Compound; Space group; System; Functional; Remark; Result
Hf2PtS6 (hafnium platinum sulfide); C2/m, no. 12; -; MACE-MPA-0+D3(BJ) (machine-learned potential); -; formation enthalpy -1.2 eV atom⁻¹
As1 Cu3 S4; P-43m, no. 215; Si dopant on a Cu site (Si_Cu), site fraction 1/12; DFT (PBEsol); -; DOS near E_F (about ±0.4 eV) 0.377 states/eV per atom
Pd5SnSe2 (palladium tin selenide); I4/mmm, no. 139; -; MACE-MPA-0 (machine-learned potential); doubtful: it includes the strain energy of another functional's geometry; formation enthalpy -0.4 eV atom⁻¹
Cu3 Ge1 Te4; I-42m, no. 121; neutral He interstitial (He_i), 32-atom supercell, referenced to the pure elements; DFT (PBEsol); -; energy of formation 0.7 eV
Al1 As4 B1 Ga2(010); Cm, no. 8; slab thickness = 3.8 Å; HISS; doubtful: it includes the strain energy of another functional's geometry; surface energy σ 0.6 J/m2
Sc5Se4 (scandium selenide); I4/m, no. 87; Br dopant on a Se site (Br_Se), site fraction 1/12; r2SCAN meta-GGA; -; ΔE_sub 1.5 eV
rock-salt InN; Fm-3m, no. 225; -; SevenNet-0 (machine-learned potential); -; "G_VRH 68.11 GPa; VRH Young's modulus 179.5 GPa; C11 236.3 GPa; C12 128.5 GPa; C44 79.65 GPa; VRH Poisson's ratio 0.318"
Ca1 I1 Te1 Tl1; R3m, no. 160; neutral native I interstitial (I_i), 28-site supercell; r2SCAN+rVV10; doubtful; "total spin magnetic moment of the cell 0.222 μ_B; maximum site-projected spin moment 0.068 μ_B"